DFT results

reaction Cu(cyclo[CH2CH2CHCHCH2CHCHCH])* → Cu* + cyclo[CH2CH2CHCHCH2CHCHCH]* on Al/Cu-terminated θ-CuAl2(101) by rev-vdW-DF2 (remark: the saddle has no imaginary mode on a rigid slab; the surface itself rearranges) => breaking Cu-C bond distance at the TS 3.82 angstrom, total net Bader charge of the adsorbed species in the TS geometry -2.04 e, change in forward activation energy on including zero-point energy 0.01 eV
α-cristobalite SiO2(101) with 4.9 single silanols per nm², band of the O-H stretch of weakly hydrogen-bonded OH bonded to Si (the 2nd highest in wavenumber of 3 such; one mode per cell) at the reacting site after the step Hf-O-H* + TiCl4 → Hf-O-TiCl3* + HCl (earlier: HfCl4 binds at O-H and loses Cl as HCl, then H2O replaces the grafted group's Cl with OH, releasing HCl (three times)), 1.6 nm² cell by PBEsol (remark: not checked against measurements; the product may have lower forms) => out-of-plane IR intensity per cell 150 km/mol
fluorine substituting for oxygen in amorphous indium gallium zinc oxide (In:Ga:Zn = 1:3:6), in place of an O atom that had two Ga neighbors at 1.82 and 1.90 Å and one Zn neighbor at 2.02 Å by HISS (remark: a learned potential made the glass; not checked against measurements; one site in one model) => Fermi level, counted upwards from the conduction band minimum, at which the ion takes two electrons and parts into a neutral O vacancy and a distant ion (charge +1) -0.38 eV
reactant complex (RC) of the protolysis SnCl₄(g) + CH₃CH₂OH(g) → Sn(CH₃CH₂O)Cl₃(g) + HCl(g), multiplicity = 1 by ωB97M-V//ωB97X-D3(BJ) (remark: not checked against measurements) => H − H(separated reactants) at 298 K -43.6 kJ/mol
wurtzite GaN, Ca substitutional on Ga complexed with a Ca substitutional on Ga (CaGa–CaGa), global-minimum configuration found for each charge state by HSE06 (remark: not checked against measurements) => lowest principal value of the elastic dipole tensor for q = -1, E_F = E_VBM (positive = expansive) 21.9 eV, intermediate principal value of the elastic dipole tensor (positive = expansive) for charge state -1, Fermi level at the VBM 30.5 eV, most positive principal value of the elastic dipole tensor for charge state -1, Fermi level pinned at the VBM (positive for an expansive defect) 30.7 eV
Si₂CN₄ (space group Aea2), Ag substitutional on Si (AgSi) by r2SCAN with HSE06 band edges => maximum stable charge state 2 e, lowest charge state that is stable -3 e
protonolysis reaction SnCl₂(g) + CH₃SH(g) → Sn(CH₃S)Cl(g) + HCl(g) by transition-state theory with Eckart tunneling on PBE0-D3(BJ)//ωB97X-D3(BJ) (remark: the same calculation in ωB97M-V missed its lab check on rates) => base-10 logarithm of the limiting high-pressure rate constant k_∞ in cm³ molecule⁻¹ s⁻¹ at 100 °C -14.8, base-10 logarithm of the limiting high-pressure rate constant k_∞ in cm³ molecule⁻¹ s⁻¹ at 200 °C -14.5, base-10 logarithm of the limiting high-pressure rate constant k_∞ in cm³ molecule⁻¹ s⁻¹ at 300 °C -14.4, base-10 logarithm of the limiting high-pressure rate constant k_∞ in cm³ molecule⁻¹ s⁻¹ at 400 °C -14.3
amorphous In-Zn oxide (In:Zn = 1:1), O atom (bonded to 2 In and 2 Zn at 1.95 to 2.18 Å), defect-free, quenched sample 6 by r2SCAN with semicore states (remark: such values missed their lab check; a learned potential made the glass) => C_Q (e²qQ/h) of ¹⁷O 2.31 MHz
Si dangling bond back-bonded to two Si and one O near the HfSiO₄/Si(001) interface, 0.6 Å into the Si from interface 2, the lower (001) face of Si against HfSiO4, total charge 0, reaction: Si-F + H2O → Si-OH + HF by r2SCAN + transition-state theory with a kT/h prefactor (remark: one path at one site in one model; not checked against measurements) => base-10 logarithm of the zero-point-corrected forward rate in s⁻¹ at 125 °C -10.5, base-10 logarithm of the zero-point-corrected forward rate in s⁻¹ at 400 °C -0.7, log10 k_−1 (k_−1 in s⁻¹, reverse step, ZPE-corrected) at 125 °C 0.6, log10 k_−1 (k_−1 in s⁻¹, reverse step, ZPE-corrected) at 400 °C 5.9
reactant complex of the gas-phase ligand exchange NbBr5 + Al(N(CH3)2)3 → Nb(N(CH3)2)Br4 + Al(N(CH3)2)2Br, multiplicity = 1 by PBE0-D3(BJ)//ωB97X-D3(BJ) (remark: not checked against measurements) => H − H(separated reactants) at 298 K -49.5 kJ/mol
TaN (space group P6̄2m), Ag diffusing by the vacancy mechanism, substitutional on the Ta site, paired with V_Ta by r2SCAN => net Bader charge of the Ag atom in the transition state 0.01 e, magnetic moment of Ag at the transition state 0 μ_B, defect relaxation volume in the saddle-point configuration 0.4 Å3, d_min(Ag-N) at the TS 2.15 angstrom, d_min(Ag-Ta) at the TS 2.65 angstrom
AlN (space group F4̄3m), pure shear stress on the (111) plane in the [11̄0] direction by RPBE => shear force per unit deformed area at 21% shear strain 11.9 GPa, shear force per unit deformed area at 24.5% shear strain 12.8 GPa, shear force per unit deformed area at 28% shear strain 13.5 GPa, shear force per unit deformed area at 31.5% shear strain 13.7 GPa, shear force per unit deformed area at 33.2% shear strain 13.6 GPa, shear force per unit deformed area at 35% shear strain 12.9 GPa
additional F atom in a-Ta₇₅Si₂₅, individual cell, minimum-energy site, local environment: Ta at 2.18, 2.18, 2.23, 2.25 Å by r2SCAN (remark: a learned potential made the glass) => vibrational frequency ν_min of F (lowest of 3 modes, fixed host) 309 cm^-1, partial-Hessian vibrational frequency (only the F atom displaced, middle of three modes) 346 cm^-1, highest of the three local vibrational mode (LVM) frequencies of F in the frozen host 386 cm^-1
reaction TiBr4* + H* → TiBr3* + HBr* on Al-terminated γ-TiAl(110) precovered with 8.8 H per nm², 1.37 nm² of surface per periodic cell by rev-vdW-DF2 (remark: this method missed its lab check on clean surfaces' barriers; the layer rearranges into a higher form than its reference, and a lower one may exist; the path's real top is probably higher; only an estimate, as no saddle converged) => reaction barrier referenced to the separately adsorbed reactants 2.56 eV
ordered Ga₀.₇₅Al₀.₂₅P (space group P4̄3m), As substitutional on P (AsP), atomically ordered alloy, growth limit most favourable to defect formation, arsenic and phosphorus chemical potentials of -0.9 and -1.05 eV, respectively, measured from the elements by r2SCAN with HSE06 band edges (remark: not checked against measurements) => defect formation energy ΔH_D,q (q = 0, E_F = E_V) 0.07 eV, formation energy with the Fermi level at midgap 0.07 eV
Bi₂O₂Se (space group I4/mmm), anti-ThCr2Si2-type structure by r2SCAN => Bi Bader charge in its BiO_4 coordination unit 1.76 e, QTAIM atomic charge of O at the site neighbouring 4 Bi and 4 O -1.23 e, Bader charge of Se (on the site beside 8 Bi and 8 O and 4 Se) -1.05 e